crystal  space group  case  method  surface energy per unit area [J/m²]
corundum-type In2O3  R-3c  (0001) surface, 9.8 Å film  PBE  1.04